First-principles data

[a learned potential, on a structure that the potential relaxed and DFT didn't] monoclinic KCd₄BiAs₄ (P2/m): MLIP-relaxed volume (no DFT relaxation) = 25.20 Å3/atom, E_f (MLIP energy and geometry, not DFT-relaxed) = -0.188 eV per atom, ML-potential decomposition energy (negative if stable, structure relaxed by the potential and not by DFT) = 54 meV atom⁻¹
[a learned potential, on a structure that the potential relaxed and DFT didn't] CuCd4O5 (P-1): MLIP-relaxed volume (no DFT relaxation) = 12.15 Å3/atom, E_f (MLIP energy and geometry, not DFT-relaxed) = -1.139 eV per atom, ML-potential decomposition energy (negative if stable, structure relaxed by the potential and not by DFT) = 60 meV atom⁻¹